First-principles data

We ran PBEsol+SOC on ThPb in R-3m, no. 166 and found that its energy relative to the P4/mmm phase is 114.3 meV atom⁻¹.

When MgY2Ag in P4mm, no. 99 is calculated with rSCAN (remark: doubtful: it includes the strain energy of another functional's geometry), the energy relative to the P4/mmm phase is 105.0 meV atom⁻¹.

We ran DFT (LDA) on AuSn in R-3m, no. 166 (remark: doubtful: it includes the strain energy of another functional's geometry) and found that its energy relative to the P4/mmm phase is -114.2 meV atom⁻¹.

We ran r2SCAN+rVV10 on Pb2HfNbO6 in Fm-3m, no. 225 (remark: doubtful: it includes the strain energy of another functional's geometry) and found that its energy relative to the P4/mmm phase is 5.84 meV atom⁻¹.

When TaCu5 in P-62m, no. 189 is calculated with TPSS (remark: doubtful: it includes the strain energy of another functional's geometry), the energy relative to the P4/mmm phase is 26.03 meV atom⁻¹.

When CoNi in Pm-3m, no. 221 is calculated with RPA@PBEsol (remark: doubtful: it includes the strain energy of another functional's geometry), the energy relative to the P4/mmm phase is 126.0 meV atom⁻¹.

We ran DFT (LDA) on Ag7Cu in Pmmm, no. 47 (remark: doubtful: it includes the strain energy of another functional's geometry) and found that its energy relative to the P4/mmm phase is 15.69 meV atom⁻¹.

When Pd5Cu3 in P63/mcm, no. 193 is calculated with MACE-MPA-0 (machine-learned potential), the energy relative to the P4/mmm phase is 109.3 meV atom⁻¹.

When ErZrCo2 in Amm2, no. 38 is calculated with DFT-HSE06 (remark: doubtful: it includes the strain energy of another functional's geometry), the energy relative to the P4/mmm phase is 398.2 meV atom⁻¹.

When FeAu in Pm-3m is calculated with PET-OMat-S (machine-learned potential) (remark: not the ground state), the energy relative to the P4/mmm phase is 80.79 meV atom⁻¹.

When CrCo in P-6m2, no. 187 is calculated with MACE-MPA-0 (machine-learned potential), the energy relative to the P4/mmm phase is 69.87 meV atom⁻¹.

When AuCu2Al in F-43m, no. 216 is calculated with DFT-HSE06 (remark: doubtful: it includes the strain energy of another functional's geometry), the energy relative to the P4/mmm phase is -4.28 meV atom⁻¹.

When Y2ZnIn in Fm-3m, no. 225 is calculated with HSE12 (remark: doubtful: it includes the strain energy of another functional's geometry), the energy relative to the P4/mmm phase is 9.67 meV atom⁻¹.

When rocksalt LaSb in Fm-3m, no. 225 is calculated with RPA@r2SCAN (remark: doubtful: it includes the strain energy of another functional's geometry), the energy relative to the P4/mmm phase is -343.7 meV atom⁻¹.

When Ba2SnTiO6 in P4/mmm (started as Pmm2) is calculated with SCAN, the energy relative to the P4/mmm phase is 0.00 meV atom⁻¹.

We ran MEAM (force field) on FePt in Pm-3m, no. 221 (remark: not the ground state) and found that its energy relative to the P4/mmm phase is 256.1 meV atom⁻¹.

We ran DFT-r2SCAN on CaPbSn2O6 in Fm-3m, no. 225 and found that its energy relative to the P4/mmm phase is 4.07 meV atom⁻¹.

When LiBi in R-3m, no. 166 is calculated with SevenNet-l3i5 (machine-learned potential), the energy relative to the P4/mmm phase is 13.72 meV atom⁻¹.

We ran RPA@r2SCAN on AgRu in R-3m (remark: doubtful: it includes the strain energy of another functional's geometry) and found that its energy relative to the P4/mmm phase is -103.7 meV atom⁻¹.